Simulation summary

a calculation of effective masses (r2SCAN on HSE06's structure, without spin-orbit coupling) gives KScTe2 [R-3m] an electron mass in the lightest direction of 0.60 mₑ, an electron mass in the heaviest direction of 1.31 mₑ, a density-of-states mass of the electrons of 2.15 mₑ, an electrons' distance to the next band at their edge of 1.11 eV, an electrons' least distance to the next band, among the states near their edge of 0.99 eV and a mean hole mass of 0.45 mₑ.
phonons alone in PBEsol, at 300 K predicts that hexagonal In2 Sr1 [P63/mmc] has a mean free path of electrons at 300 K of 22.7 nm.
DFT-r2SCAN predicts that orthorhombic C3 Ge1 Si2 [Cmc21] has a formation energy of -0.07 eV per atom.
DFT-r2SCAN predicts that hexagonal Ti2 Zr1 [P6/mmm] has a density of 5.27 g/cm³, an energy above competing phases of 33 meV/atom, a cohesive energy of 4.99 eV/atom and a states at Fermi level of 0.80 per eV per atom.
DFT-HSE06 predicts that cubic Ba1 F6 Li1 Sc1 [F-43m] has a theoretical band gap of 9.22 eV.
r2SCAN+rVV10 predicts that SrHg3 [P4/mbm] has a theoretical band gap of 0.00 eV.
DFT-PBE predicts that Re2Cu [P63/mmc] has a formation energy of 0.17 eV per atom.
r2SCAN+D3 gives monoclinic Ba1 N1 [C2/m] a magnetic moment of 0.00 μB per atom.
DFT-r2SCAN gives tetragonal Be1 Ca2 O7 Si2 [P-421m] a hole mass in the heaviest direction of 14.82 mₑ, a holes' distance to the next band at their edge of 0.15 eV, an electrons' least distance to the next band, among the states near their edge of 1.29 eV, a holes' least distance to the next band, among the states near their edge of 0.00 eV, a distance from the electrons' edge to the other spin's of 0.00 eV and a distance from the holes' edge to the other spin's of 0.00 eV.
DFT-r2SCAN predicts that CsNaLi3Cl5 [Pm] has an electronic permittivity of 2.44, a lowest optical vibration at Γ of 46 cm⁻¹, a highest vibration at Γ, with the longitudinal shift of 445 cm⁻¹ and a mean frequency of the polar vibrations of 106 cm⁻¹.
DFT-r2SCAN gives tetragonal Ga2 Ir3 Zn1 [P4/mmm] a formation energy of -0.42 eV per atom.
r2SCAN+rVV10, for the best-conducting or the mean polarisation gives tetragonal Br1 Se2 Tl2 [I4/mmm] an energy of the lowest plasmon for the best-conducting or the mean polarisation of 2.72 eV.
r2SCAN+rVV10 predicts that orthorhombic Br1 F1 Ge1 [Pnma] has a highest vibration at Γ, without the longitudinal shift of 357 cm⁻¹.
DFT-r2SCAN predicts that tetragonal Cs1 O10 Pb2 Ta3 [P4/mmm] has an electrons' least distance to the next band, among the states near their edge of 0.21 eV and a holes' least distance to the next band, among the states near their edge of 0.11 eV.
r2SCAN+rVV10 predicts that ZnB2O4 [C2] has a density of 3.75 g/cm³, an energy above competing phases of 93 meV/atom and a cohesive energy of 5.97 eV/atom. In the lab, ZnB2O4 (phase not stated) shows a density of 4.2 g/cm³ (single crystal).
DFT-r2SCAN predicts that cubic Be2 Li1 Pt1 [F-43m] has a magnetic moment of 0.00 μB per atom.